DFT results

(101) face of alpha-cristobalite SiO2 carrying 4.9 hydroxyls per square nanometre as single silanols, C atom (bonded to 3 H and C; 1.4 Å above the adsorbate-free surface's top heavy atom) of intact adsorbed AlEt2Cl, areal coverage of 0.61 per square nanometer by r2SCAN on r2SCAN+rVV10 geometries => C Bader charge (ground state) -0.01 e, net Bader charge of the core-ionized carbon atom, core-hole charge included -1.09 e, increase in the adsorbate's Bader electron population with the core hole (an overestimate of the charge transfer) 0.06
additional C atom in a-Ta75Si25, one periodic cell, energetically preferred site, d(Ta) = 2.15, 2.16, 2.16, 2.18, 2.23, 2.30 Å by r²SCAN (remark: a learned potential made the glass) => Bader charge Q_B of carbon -1.91 e, approximate partial volume of C 4.5 Å³, maximum atomic displacement in the host (occurring for Ta) 0.22 Å
amorphous HfO2 with 6.7 F per nm², C atom (bonded to 2 H, C and Zn, and to Hf of the surface) of intact adsorbed ZnEt2, coverage 0.84 per nm² by r2SCAN on r2SCAN+rVV10 geometries (remark: one small patch, and a learned potential made the glass; the surface is metastable, as it has a lower form; a bond of the surface opens) => C Bader charge (ground state) -0.49 e, net Bader charge of the core-ionized carbon atom, core-hole charge included -1.22 e, increase in the adsorbate's Bader electron population with the core hole (an overestimate of the charge transfer) 0.20
Ru(0001), with a quarter layer of O in hcp hollows (2×2), C atom (in CH3; bonded to 3 H, and to Ru of the surface) of reacted Hf(MeCp)2Me(OMe) (split into C13H17HfO (on O) and CH3 (on Ru)), coverage 0.57 per nm² by r2SCAN on r2SCAN+rVV10 geometries (remark: other products may be lower) => C Bader charge (ground state) -0.20 e, net Bader charge of the core-ionized carbon atom, core-hole charge included -1.12 e, increase in the adsorbate's Bader electron population with the core hole (an overestimate of the charge transfer) 0.64
clean rutile SnO2(110), C atom (in C3H9Si; bonded to 3 H and Si; C-Si 1.88 Å) of reacted SiMe3Cl (split into C3H9Si (on O) and Cl (on Sn)), areal coverage of 0.78 per square nanometer by r2SCAN on r2SCAN+rVV10 geometries (remark: other products may be lower) => C Bader charge (ground state) -0.76 e, net Bader charge of the core-ionized carbon atom, core-hole charge included -1.38 e, increase in the adsorbate's Bader electron population with the core hole (an overestimate of the charge transfer) 0.11
hydroxylated anatase TiO2(001), with 4.7 terminal OH per nm², C atom (bonded to 2 H and 2 C; one of 4 alike) of intact adsorbed HexSH, coverage 0.78 per nm² by r2SCAN on r2SCAN+rVV10 geometries (remark: the real surface's full reconstruction is left out) => C Bader charge (ground state) 0.09 e, net Bader charge of the core-ionized carbon atom, core-hole charge included -1.04 e, increase in the adsorbate's Bader electron population with the core hole (an overestimate of the charge transfer) 0.08, peak-to-peak variation of the initial-state carbon 1s shift among like atoms 0.60 eV
monoclinic ZrO2 [P21/c, #14], C–Sr complex (CO–SrZr), charge 0, on the O site with 3 Zr at 2.05 to 2.16 Å, atom: C with 2 O at 1.46 to 1.57 Å, 3 Zr at 2.18 to 2.45 Å and 1 Sr at 2.76 Å, part of the defect by r²SCAN => net Bader charge on C in the ground state -0.10 e
4H-SiC, Be–P complex (BeSi–PC), 4H stacking, defect charge +1, Si site with 4×C at 1.89 to 1.90 Å plus C site with 4×Si at 1.89 Å by r²SCAN (remark: the ground state's spin is unsure) => q_Bader(C) at 2.2 Å from the defect centre (mean of 2 atoms, lower-valued of 2 distinct sets there) -2.63 e, partial charge q from Bader analysis of one C atom 2.2 Å away from the defect center, the higher in signed value of 2 types there -2.53 e, avg. Bader charge (3 Si sites, 2.8 Å from defect center) 2.65 e, net Bader charge of one silicon atom located 3.0 Å from the centre of the defect 2.72 e, avg. Bader charge (2 Si sites, 3.1 Å from defect center) 2.74 e, avg. Bader charge (2 C sites, 3.4 Å from defect center) -2.72 e
additional C atom in a-Ti47N33O20, in one cell, at the highest saddle of the easiest endless path, with nearby atoms N 1.38, Ti 1.97, Ti 1.98, Ti 2.02 Å away by r²SCAN (remark: a learned potential made the glass) => Bader charge Q_B of carbon -0.57 e, approximate partial volume of C 17.7 Å³, maximum atomic displacement in the host (occurring for N) 1.40 Å
hydroxylated (0001) surface of hexagonal La2O3 with 10.0 OH groups per nm², C atom (in C7H11HfN; bonded to 3 H and N; one of 2 alike) of the adsorbed product of the step O-H* + O-Hf(C5H5)(NMe2)2* → (O)2Hf(C5H5)(NMe2)* + HNMe2 (earlier: HfCp(NMe2)3 binds at O-H and loses NMe2 as HNMe2), areal coverage of 0.83 per square nanometer by r2SCAN on r2SCAN+rVV10 geometries (remark: one of several forms of this termination; the surface is metastable, as it has a lower form; the product may have lower forms) => C Bader charge (ground state) 0.34 e
bare θ-TaN(0001), ending in Ta, C atom (in C4H12NSi; bonded to 3 H and Si) of reacted SiMe2(NMe2)2 (split into C4H12NSi (on Ta) and C2H6N (on Ta)), coverage 1.12 per nm² by r2SCAN on r2SCAN+rVV10 geometries (remark: the surface is metastable, as it has a lower form; other products may be lower) => C Bader charge (ground state) -0.65 e
Cu2O(111) (clean surface), C atom (in C2F3O2; bonded to 2 O and C) of reacted CF3COOH (split into C2F3O2 (on Cu) and H (on O)), areal coverage of 0.81 per square nanometer by r2SCAN on r2SCAN+rVV10 geometries (remark: another termination may be more stable; the surface is metastable, as it has a lower form; includes a rearrangement of the slab; other products may be lower) => C Bader charge (ground state) 1.77 e
hydroxyl-covered α-Al2O3(1-102) bearing 4.1 bridging and 4.1 terminal OH per nm², C atom (bonded to 2 H, C and S) of intact adsorbed EtSH, areal coverage of 0.82 per square nanometer by r2SCAN on r2SCAN+rVV10 geometries (remark: at best metastable, as a reacted form is lower) => C Bader charge (ground state) -0.06 e, net Bader charge of the core-ionized carbon atom, core-hole charge included -1.08 e, increase in the adsorbate's Bader electron population with the core hole (an overestimate of the charge transfer) 0.16
bare Co(0001), C atom (bonded to 3 H and C) of intact adsorbed BuNH2, coverage 1.19 per nm² by r2SCAN on r2SCAN+rVV10 geometries => C Bader charge (ground state) 0.02 e
diamond(111), with one H on each top C atom, C atom (in C6H18HfN3; bonded to 3 H and N; one of 6 alike) of the adsorbed product of the step C-H* + Hf(NMe2)4 → C-Hf(NMe2)3* + HNMe2, areal coverage of 1.14 per square nanometer by r2SCAN on r2SCAN+rVV10 geometries (remark: the product may have lower forms) => C Bader charge (ground state) 0.38 e, net Bader charge of the core-ionized carbon atom, core-hole charge included -0.76 e, increase in the adsorbate's Bader electron population with the core hole (an overestimate of the charge transfer) 0.16, peak-to-peak variation of the initial-state carbon 1s shift among like atoms 0.10 eV
wurtzite AlN, C–C complex (CN–CN), charge 0, atom: C with 4 Al at 1.94 to 2.13 Å, part of the defect by r²SCAN => net Bader charge on C in the ground state -2.33 e
adsorbate-free W(110), C atom (in CH3O; bonded to 3 H and O) of reacted Si(nPr)(OMe)3 (split into C5H13O2Si (on W) and CH3O (on W)), areal coverage of 0.67 per square nanometer by r2SCAN on r2SCAN+rVV10 geometries (remark: other products may be lower) => C Bader charge (ground state) 0.47 e, net Bader charge of the core-ionized carbon atom, core-hole charge included -0.58 e, increase in the adsorbate's Bader electron population with the core hole (an overestimate of the charge transfer) 0.47
β-Si3N4(0001) termination carrying 6.0 NH2 + 6.0 NH per nm², C atom (in a molecule with no bond to the surface; bonded to 3 C and Ru; one of 3 alike) of intact adsorbed (2,4-dimethylpentadienyl)(ethylcyclopentadienyl)ruthenium, areal coverage of 0.67 per square nanometer by r2SCAN on r2SCAN+rVV10 geometries => C Bader charge (ground state) -0.08 e, net Bader charge of the core-ionized carbon atom, core-hole charge included -1.19 e, increase in the adsorbate's Bader electron population with the core hole (an overestimate of the charge transfer) 0.05, peak-to-peak variation of the initial-state carbon 1s shift among like atoms 0.29 eV
clean Si(111)-(2×2) adatom–rest-atom surface, C atom (bonded to H, C and N; one of 2 alike) of intact adsorbed pyridine, areal coverage of 0.65 per square nanometer by r2SCAN on r2SCAN+rVV10 geometries (remark: the real surface's full reconstruction is left out) => C Bader charge (ground state) 0.30 e
dimerized Ge(100) (2×1) with a monolayer of H, one on each dimer atom, C atom (in C2H5Zn; bonded to 2 H, C and Zn) of the adsorbed product of the step Ge-H* + ZnEt2 → Ge-ZnEt* + C2H6, areal coverage of 0.78 per square nanometer by r2SCAN on r2SCAN+rVV10 geometries (remark: the product may have lower forms) => C Bader charge (ground state) -0.28 e, net Bader charge of the core-ionized carbon atom, core-hole charge included -1.14 e, increase in the adsorbate's Bader electron population with the core hole (an overestimate of the charge transfer) 0.42
MgO(100) (clean surface), C atom (bonded to 3 H and C; one of 4 alike) of intact adsorbed Si(OEt)4, areal coverage of 0.71 per square nanometer by r2SCAN on r2SCAN+rVV10 geometries => C Bader charge (ground state) 0.06 e, net Bader charge of the core-ionized carbon atom, core-hole charge included -1.11 e, increase in the adsorbate's Bader electron population with the core hole (an overestimate of the charge transfer) 0.10, peak-to-peak variation of the initial-state carbon 1s shift among like atoms 0.26 eV
adsorbate-free Mo(110), C atom (in CH3; bonded to 3 H, and to 3 Mo of the surface) of reacted SiMe3F (split into C2H6FSi (on Mo) and CH3 (on Mo)), areal coverage of 0.89 per square nanometer by r2SCAN on r2SCAN+rVV10 geometries (remark: other products may be lower) => C Bader charge (ground state) -0.61 e, net Bader charge of the core-ionized carbon atom, core-hole charge included -1.29 e, increase in the adsorbate's Bader electron population with the core hole (an overestimate of the charge transfer) 0.66
bare Rh(111), C atom (in CO; bonded to O, and to 3 Rh of the surface) of reacted Cr(CO)6 (split into C4CrO4 (on Rh) and 2 × CO (on Rh)), coverage 1.01 per nm² by r2SCAN on r2SCAN+rVV10 geometries (remark: other products may be lower) => C Bader charge (ground state) 0.79 e, net Bader charge of the core-ionized carbon atom, core-hole charge included 0.09 e, increase in the adsorbate's Bader electron population with the core hole (an overestimate of the charge transfer) 1.17
TiN [Fm-3m], C trapped at a vacancy of Ti, C next to 1 N, host N displaced off the lattice sites by r²SCAN => QTAIM atomic charge q(C) -0.58 e, C Bader volume 8.0 Å³